Relaxed structures from a DFT study of the recoil ejection of GeO from the surface of initially bare Ge(100), with buckled dimers (p(2×2)), then modified (added O: 6.3 per nm²)

They can include metastable forms, forms that only their symmetry keeps from distorting, and reference structures, such as a clean host or a free molecule. Many lattices were held, and may come from another functional. Learned potentials proposed many of the starting structures, and made any amorphous part.

A slab (56 Ge, 16 H and 8 O atoms), relaxed in r2SCAN with the first 32 atoms held:
80
Lattice="11.3135 0 0 0 11.3135 0 0 0 26" pbc="T T F"
H 3.683 0.842 2.007
H 9.322 0.855 2
H 4.815 1.974 2.007
H 10.459 1.992 2
H 0.855 3.665 2
H 6.498 3.683 2.007
H 1.992 4.802 2
H 7.63 4.815 2.007
H 3.665 6.511 2
H 9.34 6.498 2.007
H 4.802 7.649 2
H 10.472 7.63 2.007
H 0.842 9.34 2.007
H 6.511 9.322 2
H 1.974 10.472 2.007
H 7.649 10.459 2
Ge 2.828 0 2.938
Ge 8.485 0 2.938
Ge 0 2.828 2.938
Ge 5.657 2.828 2.938
Ge 2.828 5.657 2.938
Ge 8.485 5.657 2.938
Ge 0 8.485 2.938
Ge 5.657 8.485 2.938
Ge 1.414 1.414 4.353
Ge 7.071 1.414 4.353
Ge 4.243 4.243 4.353
Ge 9.899 4.243 4.353
Ge 1.414 7.071 4.353
Ge 7.071 7.071 4.353
Ge 4.243 9.899 4.353
Ge 9.899 9.899 4.353
Ge 2.815 2.851 5.746
Ge 11.295 5.666 5.749
Ge 8.488 8.473 5.742
Ge 11.299 0.028 5.789
Ge 8.496 2.81 5.786
Ge 5.637 5.663 5.789
Ge 2.853 8.485 5.776
Ge 5.687 11.282 5.768
Ge 4.249 1.421 7.099
Ge 7.049 4.214 7.175
Ge 1.395 4.274 7.156
Ge 9.872 7.056 7.165
Ge 1.45 9.934 7.151
Ge 7.117 9.851 7.199
Ge 9.893 1.425 7.277
Ge 4.243 7.089 7.259
Ge 0.043 8.483 8.484
Ge 2.893 0.055 8.579
Ge 5.661 2.744 8.606
Ge 11.297 2.93 8.648
Ge 2.77 5.675 8.636
Ge 8.384 5.661 8.602
Ge 5.706 8.495 8.702
Ge 8.476 11.26 8.69
Ge 1.675 1.719 9.96
Ge 4.058 4.05 9.964
Ge 1.243 7.027 10.011
Ge 9.947 9.75 9.983
Ge 4.441 10.152 10.02
Ge 6.65 0.92 10.083
Ge 9.938 4.422 10.064
Ge 7.05 7.017 10.187
O 2.874 2.868 10.686
Ge 7.979 2.919 10.886
Ge 2.707 8.717 11.229
O 0.844 1.047 11.402
Ge 9.109 7.869 11.376
Ge 5.687 5.283 11.463
Ge 0.151 10.73 11.676
O 6.976 4.037 11.806
Ge 10.925 6.055 11.794
O 1.525 9.679 12.19
O 3.664 7.667 12.311
O 8.688 8.655 12.96
O 5.239 5.665 13.151
O 10.494 10.9 13.162
Ge 4.097 6.863 13.863
Ge 9.207 9.991 14.051
